Computed values

r2SCAN+rVV10 gives amorphous (SnO$_2$)$_{0.663}$(Al$_2$O$_3$)$_{0.124}$(WO$_3$)$_{0.213}$ (remark: a learned potential made the glass) an optical dielectric constant of 3.94 and an ε$_s$ of 13.4.
hybrid DFT (HSE06) gives a Bi dopant on a Zr site in amorphous Zr$_{16.67}$Si$_{16.67}$O$_{66.67}$ (at.%) (avg. over sites) (remark: this method missed its lab check; a learned potential made the glass) an ε$_{vert}$(+1→0) − E$_{VBM}$ of 3.19 eV, a vertical (Franck–Condon) +1 → 0 transition level below the CBM of 2.39 eV, an ε$_{vert}$(0→+1) − E$_{VBM}$ of 0.12 eV, a vertical (Franck–Condon) 0 → +1 transition level below the CBM of 5.46 eV, an ε$_{vert}$(0→-1) − E$_{VBM}$ of 2.66 eV and a vertical (Franck–Condon) 0 → -1 transition level below the CBM of 2.92 eV.
r2SCAN+rVV10 gives amorphous (Ga$_2$O$_3$)$_{0.25}$(SnO$_2$)$_{0.45}$(ZnO)$_{0.3}$ (remark: a learned potential made the glass) a vibrational specific heat (harmonic, T = 500 K) of 0.512 J g⁻¹ K⁻¹ and a vibrational specific heat (harmonic, T = 600 K) of 0.529 J g⁻¹ K⁻¹.
r2SCAN+rVV10 predicts that amorphous Ge$_{36}$Te$_{32}$Se$_{32}$ (remark: a learned potential made the glass) has a material density of 4.832 g cm⁻³, an elastic modulus (E) of 19.009 GPa, a mean coordination of 2.727, a mean bond length ⟨d⟩ of 2.525 Å and a formation energy of -0.066 eV atom⁻¹.
r2SCAN+rVV10 predicts that amorphous Ge$_{34}$Te$_{42}$Se$_{24}$ (remark: a learned potential made the glass; its conductivities tend to be high) has a minimum thermal conductivity at 300 K (Cahill-Pohl model) of 0.26 W/(m K), a Cahill minimum lattice thermal conductivity κ$_{min}$ at high temperature of 0.27 W/(m K), a longitudinal sound velocity of 2.29 km/s and a transverse sound velocity of 1.26 km/s.
hybrid DFT (HSE06) gives amorphous Si$_{0.58}$Y$_{0.42}$O$_{0.952}$N$_{0.559}$ (remark: a learned potential made the glass) a theoretical energy gap including band tails of 4.389 eV.
DFT (r2SCAN) gives a Ti dopant on a Ga site in amorphous Ga$_{40}$O$_{60}$ (at.%) (avg. over sites) (remark: the same calculation in HSE06 failed its lab check; a learned potential made the glass; only 1 of 6 sites gave a value) an E(0/-1) - E$_{VBM}$ of 3.66 eV.
r2SCAN+rVV10 predicts that amorphous 59.2SiO$_2$-40.8CaO (mol%) (remark: a learned potential made the glass) has a mean Born effective charge (BEC) on calcium atoms of 2.34 e, a mean Born effective charge (BEC) on oxygen atoms of -1.75 e and a mean Born effective charge (BEC) on silicon atoms of 3.09 e.
r2SCAN+rVV10 predicts that amorphous Si$_{64}$B$_{18}$C$_5$H$_{13}$ (at.%, 2.414 g/cm3) (remark: a learned potential made the glass) has a vibrational specific heat (harmonic, T = 500 K) of 0.998 J g⁻¹ K⁻¹ and a vibrational specific heat (harmonic, T = 600 K) of 1.04 J g⁻¹ K⁻¹.
DFT (r2SCAN) predicts that amorphous Si$_{0.78}$Y$_{0.22}$O$_{0.299}$N$_{1.061}$ (remark: a learned potential made the glass) has a low-frequency dielectric constant of 11.459.
DFT (r2SCAN) predicts that amorphous Si$_{0.57}$Ta$_{0.33}$Al$_{0.1}$O$_{1.618}$N$_{0.331}$ (remark: a learned potential made the glass) has a formation energy of -2.552 eV atom⁻¹.
r2SCAN+rVV10 predicts that amorphous (SiO$_2$)$_{0.824}$(Al$_2$O$_3$)$_{0.176}$ (remark: a learned potential made the glass; this method failed its lab check; its conductivities tend to be low) has an AF thermal conductivity at 100 K of 0.466 W/(m K), an AF thermal conductivity at 150 K of 0.662 W/(m K), an AF thermal conductivity at 200 K of 0.800 W/(m K), an AF thermal conductivity at 250 K of 0.900 W/(m K), an AF thermal conductivity at 400 K of 1.08 W/(m K) and an AF thermal conductivity at 500 K of 1.14 W/(m K).
r2SCAN+rVV10 predicts that amorphous Ge$_{24}$As$_{30}$Te$_{26}$Se$_{20}$ (remark: a learned potential made the glass) has a mean Born effective charge (BEC) on arsenic atoms of 0.31 e, a mean Born effective charge (BEC) on germanium atoms of 2.11 e, a mean Born effective charge (BEC) on selenium atoms of -1.70 e and a mean Born effective charge (BEC) on tellurium atoms of -0.98 e.
r2SCAN+rVV10 predicts that amorphous (HfO$_2$)$_{0.761}$(Ta$_2$O$_5$)$_{0.087}$(SiO$_2$)$_{0.152}$ (remark: a learned potential made the glass) has an optical dielectric constant of 4.12 and an ε$_s$ of 16.9.
hybrid DFT (HSE06) gives O on the N site in amorphous Si$_{36.36}$N$_{18.18}$O$_{45.45}$ (at.%) (avg. over sites) (remark: this method failed its lab check in oxides; a learned potential made the glass; HSE06 spreads holes too much in silica) an E(+1/0) - E$_{VBM}$ of 3.04 eV, an E$_{CBM}$ - E(+1/0) of 2.42 eV, an E(0/-1) - E$_{VBM}$ of 3.73 eV and an E$_{CBM}$ - E(0/-1) of 1.73 eV.
r2SCAN+rVV10 gives amorphous (HfO$_2$)$_{0.414}$(TiO$_2$)$_{0.402}$(Sc$_2$O$_3$)$_{0.183}$ (remark: a learned potential made the glass) an optical dielectric constant of 4.72 and an ε$_s$ of 23.7.